According to r2SCAN+rVV10, C9H14Br2O2 (P-1) has a ratio of bulk to shear moduli (K/G) of 1.65, a longitudinal wave velocity of 3.20 km s⁻¹, a transverse speed of sound of 1.85 km s⁻¹, an average sound speed v_avg of 2.06 km s⁻¹, a TD of 288 K and a lower limit of lattice thermal conductivity of 0.85 W/(m K).

According to r2SCAN meta-GGA, C4 Dy2 Fe1 (Ibam) has a Drude plasma energy ħΩ_p of 0.56 eV, a Fermi-surface rms average of vF of 2.10 ×10⁵ m/s, a resistivity–mean free path product (ρλ) of 359 ×10⁻¹⁶ Ω m², a minimum plasma energy ħω_p of 0.42 eV, a largest intraband plasma frequency of 0.73 eV and a resistivity–mean free path product along the best axis of 221 ×10⁻¹⁶ Ω m².

According to r2SCAN+rVV10, Cs3 I6 K2 Rb1 (C2/m) has a ⟨q_Bader⟩(Cs) of 0.81 e, a ⟨q_Bader⟩(Rb) of 0.82 e, a ⟨q_Bader⟩(K) of 0.84 e and a ⟨q_Bader⟩(I) of -0.82 e.

According to r2SCAN+rVV10, Sb2 Se1 Te2 (R3m) has an effective mass of electrons of 0.16 m_e.

According to r2SCAN+rVV10, B1 Br3 K1 (P2_1/c) has an electron DOS mass mde of 1.4 m_e, a Nc at 300 K of 4.2e+19 cm⁻³, a CB1–CB2 separation of 0.00 eV, a hole effective mass mh* of 4.0 m_e, a density-of-states mass md* for holes of 7.7 m_e and a hole effective density of states (Nv) at 300 K of 5.4e+20 cm⁻³.

At the r2SCAN meta-GGA level, BaGaB4O8(OH)·H2O (C2/c) shows an electron effective mass me* at 5° from the (001) normal of 0.53 m_e, an effective mass of electrons along the crystallographic b axis of 0.57 m_e and a conduction-band effective mass at 5° from the a axis of 0.61 m_e.

According to r2SCAN meta-GGA, Ga1 Pd6 V1 (P4/mmm) has an electronic density of states at the Fermi level N(EF) of 0.60 per eV per atom.

According to r2SCAN meta-GGA, Ba5 Ge2 Si1 (I4/mcm) has an ε2 at 3 eV excluding the intraband (Drude) term of 10 and an ε2 at 5 eV excluding the intraband (Drude) term of 5.5.

At the r2SCAN meta-GGA level, Fe1 Ga1 Hf1 (Amm2) shows a log-log slope of magnetic moment versus volume of 1.36 and a bulk modulus B of 138 GPa.

At the r2SCAN meta-GGA level, Cl6 Li2 Rh1 (P2_1/c) shows a Rh 4d orbital occupancy per atom of 7.4, a band center ε_4d − E_VBM of occupied Rh states of -2.81 eV, a Cl 3p orbital occupancy per atom of 5.4 and a band center ε_3p − E_VBM of occupied Cl states of -2.07 eV.

According to r2SCAN meta-GGA, Ba2 In1 Np1 O6 (Fm-3m) has a formation energy of -2.96 eV atom⁻¹.

According to r2SCAN+U shifted to the HSE06 gap, TlCrMoF6 (C2/c) has a principal refractive index at 589 nm (axis nearly normal to the ab plane) of 1.57, a refractive index at 589 nm in a direction 4° from the a axis of 1.58 and an index of refraction for b-polarized light (589 nm) of 1.59.